First-principles data

r2SCAN meta-GGA run on YPd3Cu2 (space group P6/mmm) finished: formation enthalpy = -0.5 eV/atom
r2SCAN+U+rVV10 run on Rb2AgCrCl6 (space group P-3m1) finished: formation enthalpy = -1.6 eV/atom
r2SCAN meta-GGA run on MnFe3S4 (space group P-43m) finished: formation enthalpy = -0.6 eV/atom
r2SCAN meta-GGA run on Cs2RbAsO4 (space group Imm2) finished: formation enthalpy = -1.8 eV/atom
r2SCAN+rVV10 run on CsLi2BaCl5 (space group P4/mmm) finished: formation enthalpy = -2.5 eV/atom
r2SCAN meta-GGA run on K3B3O4(OH)4·2H2O (space group Cmc2_1) finished: formation enthalpy = -1.8 eV/atom
r2SCAN meta-GGA run on MnAl5 (space group I4/mcm) finished: formation enthalpy = -0.1 eV/atom
r2SCAN+rVV10 run on Cs2Ac2HfSe6 (space group C2/m) finished: formation enthalpy = -1.9 eV/atom
r2SCAN meta-GGA run on Sr2MgRh4P3 (space group P-4m2) finished: formation enthalpy = -0.9 eV/atom
r2SCAN meta-GGA run on SrMg3Ga (space group P2_1/m) finished: formation enthalpy = -0.2 eV/atom
r2SCAN meta-GGA run on YTi2Fe9 (space group R-3m) finished: formation enthalpy = -0.1 eV/atom
r2SCAN meta-GGA run on La6AuSn2 (space group P-62m) finished: formation enthalpy = -0.7 eV/atom
r2SCAN meta-GGA run on Sc3Mn2IrGe3 (space group Amm2) finished: formation enthalpy = -0.8 eV/atom
r2SCAN+U run on CsRb2NpF8 (space group I-4m2) finished: formation enthalpy = -3.3 eV/atom
r2SCAN meta-GGA run on BaCu3Ga2 (space group C2/m) finished: formation enthalpy = -0.2 eV/atom
r2SCAN meta-GGA run on Fe2Co5Pt5 (space group C2/m) finished: formation enthalpy = -0.2 eV/atom
r2SCAN meta-GGA run on Sc3RuIr2 (space group P-3m1) finished: formation enthalpy = -1.0 eV/atom
r2SCAN meta-GGA run on CaMg4Ag (space group Pmma) finished: formation enthalpy = -0.1 eV/atom
r2SCAN+rVV10 run on Ra2P2S6 (space group P2_1/c) finished: formation enthalpy = -1.4 eV/atom
r2SCAN+rVV10 run on CsLiTlBr3 (space group P2_1/m) finished: formation enthalpy = -1.5 eV/atom
r2SCAN+rVV10 run on CaLa3Bi4 (space group Pm-3m) finished: formation enthalpy = -1.1 eV/atom
r2SCAN meta-GGA run on CaPtIn4 (space group Cmcm) finished: formation enthalpy = -0.6 eV/atom
r2SCAN meta-GGA run on Hf2CoSi2 (space group C2/m) finished: formation enthalpy = -0.8 eV/atom
r2SCAN meta-GGA run on ZrFe2P2 (space group I4/mmm) finished: formation enthalpy = -0.8 eV/atom